First-principles data

Formula; Space group; Case; Method; Remark; Result; measured
SrFeIrSe6; P312; -; PBEsol; -; "crystallographic density Dx 6.696 g/cm3; average nearest-neighbor distance 2.465 Å; cell parameter a 6.733 Å; c 5.113 Å; ⟨d⟩ from the Fe site to its 6 NNs 2.389 Å"; -
BaScMg; Imma; -; r2SCAN; -; "crystallographic density Dx 3.252 g/cm3; average nearest-neighbor distance 3.437 Å; cell parameter a 6.297 Å; cell parameter along the b axis 6.890 Å; c 9.725 Å; ⟨d⟩ from the Sc site to its 12 NNs 3.637 Å"; -
Zr2TaNb5O12; P1; -; r2SCAN; -; "crystallographic density Dx 6.028 g/cm3; average nearest-neighbor distance 2.050 Å; cell parameter a 6.763 Å; cell parameter along the b axis 6.769 Å; c 6.778 Å; Nb–neighbour distance averaged over the 5 closest atoms 2.142 Å"; -
NaCaSb; F-43m; -; r2SCAN; -; "crystallographic density Dx 3.071 g/cm3; average nearest-neighbor distance 3.190 Å; cell parameter a 7.366 Å; ⟨d⟩ from the Sb site to its 8 NNs 3.190 Å"; -
K2AgPO4; I-42m; -; r2SCAN; -; "crystallographic density Dx 3.511 g/cm3; average nearest-neighbor distance 1.912 Å; cell parameter a 4.927 Å; c 10.95 Å; ⟨d⟩ from the K site to its 4 NNs 2.572 Å"; -
TiHg2Cu3; P-3m1; -; r2SCAN; -; "crystallographic density Dx 11.59 g/cm3; average nearest-neighbor distance 2.670 Å; cell parameter a 4.404 Å; c 5.459 Å; ⟨d⟩ from the Ti site to its 14 NNs 2.867 Å"; -
Ba3La4O9; R32; -; r2SCAN; -; "crystallographic density Dx 5.833 g/cm3; average nearest-neighbor distance 2.406 Å; cell parameter a 6.371 Å; c 27.00 Å; ⟨d⟩ from the La site to its 6 NNs 2.456 Å"; -
SrRhFeB2; I-4m2; -; r2SCAN; doubtful: a missing or small moment may come from starting with too little spin, or none; "crystallographic density Dx 5.835 g/cm3; average nearest-neighbor distance 2.274 Å; cell parameter a 3.811 Å; c 10.50 Å; ⟨d⟩ from the Rh site to its 4 NNs 2.031 Å"; -
Sr2HfSe4; I4/mmm; -; HSE06; -; "crystallographic density Dx 5.421 g/cm3; average nearest-neighbor distance 2.708 Å; cell parameter a 5.112 Å; c 15.70 Å; ⟨d⟩ from the Sr site to its 9 NNs 3.452 Å"; -
NaAgCl6; R-3; -; r2SCAN; -; "crystallographic density Dx 2.878 g/cm3; average nearest-neighbor distance 2.435 Å; cell parameter a 6.168 Å; c 18.05 Å; average distance from the Cl site to its first coordination shell 2.368 Å"; -
MgHg2Zn3O6; P3m1; -; r2SCAN; -; "crystallographic density Dx 7.403 g/cm3; average nearest-neighbor distance 1.995 Å; cell parameter a 3.303 Å; c 17.04 Å; ⟨d⟩ from the O site to its 4 NNs 2.072 Å"; -
Ba2ZrPbO6; I4/m; -; PBEsol; -; "crystallographic density Dx 7.408 g/cm3; average nearest-neighbor distance 2.228 Å; cell parameter a 5.942 Å; c 8.495 Å; ⟨d⟩ from the Pb site to its 6 NNs 2.167 Å"; -
K3HCl2; P-3m1; -; r2SCAN; -; "crystallographic density Dx 1.830 g/cm3; average nearest-neighbor distance 3.032 Å; cell parameter a 4.319 Å; c 10.63 Å; ⟨d⟩ from the K site to its 6 NNs 3.061 Å"; -
MgPb2S3; P3m1; -; HSE06; -; "crystallographic density Dx 4.868 g/cm3; average nearest-neighbor distance 2.639 Å; cell parameter a 4.152 Å; c 24.44 Å; ⟨d⟩ from the Pb site to its 4 NNs 2.874 Å"; -
AgTlSSe; I212121; -; r2SCAN; -; "crystallographic density Dx 6.421 g/cm3; average nearest-neighbor distance 2.576 Å; cell parameter a 5.958 Å; cell parameter along the b axis 6.120 Å; c 12.01 Å; ⟨d⟩ from the Tl site to its 4 NNs 2.633 Å"; -
RbGaGeBrCl5; P1; -; PBEsol; -; "crystallographic density Dx 2.950 g/cm3; average nearest-neighbor distance 2.502 Å; cell parameter a 6.492 Å; cell parameter along the b axis 6.703 Å; c 7.156 Å; Br–neighbour distance averaged over the 2 closest atoms 2.661 Å"; -
Fr3Cs3H2F4; C2/m; -; r2SCAN; -; "crystallographic density Dx 5.347 g/cm3; average nearest-neighbor distance 3.067 Å; cell parameter a 22.82 Å; cell parameter along the b axis 4.371 Å; c 7.563 Å; lattice angle β of the conventional cell 109.3 deg"; -
SrCu2P4; I4/mmm; -; r2SCAN; -; "crystallographic density Dx 4.362 g/cm3; average nearest-neighbor distance 2.393 Å; cell parameter a 6.688 Å; c 5.763 Å; ⟨d⟩ from the Cu site to its 4 NNs 2.283 Å"; -
CsNaI2; P4/nmm; -; HSE06; -; "crystallographic density Dx 3.455 g/cm3; average nearest-neighbor distance 3.235 Å; cell parameter a 5.892 Å; c 11.34 Å; ⟨d⟩ from the Na site to its 5 NNs 3.093 Å"; -
ZrNi2P2; I4/mmm; -; r2SCAN; -; "crystallographic density Dx 6.968 g/cm3; average nearest-neighbor distance 2.349 Å; cell parameter a 3.692 Å; c 9.458 Å; ⟨d⟩ from the Zr site to its 16 NNs 2.921 Å"; -
CdHgSe2; P-4m2; -; r2SCAN; -; "crystallographic density Dx 6.675 g/cm3; average nearest-neighbor distance 2.664 Å; Cd–neighbour distance averaged over the 4 closest atoms 2.659 Å; Hg–neighbour distance averaged over the 4 closest atoms 2.681 Å"; -
Y2Ag3Pt3P2; Fmm2; -; r2SCAN; -; "crystallographic density Dx 10.32 g/cm3; average nearest-neighbor distance 2.533 Å; cell parameter a 7.769 Å; cell parameter along the b axis 8.296 Å; c 11.46 Å; mean shortest distance from Pt to any other atom 2.391 Å"; -
RhPTe; P213; -; r2SCAN; -; "crystallographic density Dx 7.798 g/cm3; average nearest-neighbor distance 2.453 Å; cell parameter a 6.062 Å; ⟨d⟩ from the Te site to its 4 NNs 2.602 Å"; -
Cs2KLa3Se6; C2/m; -; r2SCAN; -; "crystallographic density Dx 4.667 g/cm3; average nearest-neighbor distance 3.165 Å; cell parameter a 7.758 Å; cell parameter along the b axis 13.43 Å; c 8.562 Å; lattice angle β of the conventional cell 107.6 deg"; -
Mg6TiO8; Fm-3m; -0.75% uniaxial strain along [001]; HSE06; -; "crystallographic density Dx 3.588 g/cm3; average nearest-neighbor distance 2.023 Å; minimum first-shell distance around O 1.940 Å; distance from O to its farthest first-shell neighbor 2.116 Å; strain averaged over the two transverse directions 0.204 %"; -
CaSc2PdPt; Cmcm; -; r2SCAN; -; "crystallographic density Dx 6.349 g/cm3; average nearest-neighbor distance 2.817 Å; cell parameter a 6.240 Å; cell parameter along the b axis 11.58 Å; c 6.247 Å; ⟨d⟩ from the Sc site to its 8 NNs 2.913 Å"; -
Ba2FeAuN; P4/mmm; -; r2SCAN; -; "crystallographic density Dx 7.184 g/cm3; average nearest-neighbor distance 2.594 Å; cell parameter a 5.782 Å; c 3.744 Å; ⟨d⟩ from the Fe site to its 2 NNs 1.872 Å"; -
NaCdCl3; Pm-3m; -; PBEsol; -; "crystallographic density Dx 2.966 g/cm3; average nearest-neighbor distance 2.780 Å; cell parameter a 5.134 Å; ⟨d⟩ from the Na site to its 12 NNs 3.631 Å"; -
PrOF; P4/nmm; -; PBEsol; -; "crystallographic density Dx 7.586 g/cm3; average nearest-neighbor distance 2.335 Å; cell parameter a 3.507 Å; c 6.262 Å; ⟨d⟩ from the O site to its 13 NNs 2.769 Å"; PrOF (phase not stated): density = 6.4 g/cm³
Li2AgF3; Immm; -; r2SCAN; -; "crystallographic density Dx 4.578 g/cm3; average nearest-neighbor distance 2.002 Å; cell parameter a 2.901 Å; cell parameter along the b axis 4.713 Å; c 9.484 Å; ⟨d⟩ from the Li site to its 6 NNs 2.138 Å"; -
AgSbF6; R-3; at 12 GPa; PBEsol; -; "crystallographic density Dx 5.900 g/cm3; average nearest-neighbor distance 1.944 Å; minimum first-shell distance around F 1.890 Å; distance from F to its farthest first-shell neighbor 1.890 Å"; AgSbF6 (KSbF6 type, cubic, Ia-3) at ambient pressure: density = 4.75 g/cm³ (pycnometry)
LiVTe2; P63/mmc; -; HSE06; -; "crystallographic density Dx 6.172 g/cm3; average nearest-neighbor distance 2.737 Å; cell parameter a 3.650 Å; c 14.60 Å; ⟨d⟩ from the V site to its 6 NNs 2.684 Å"; -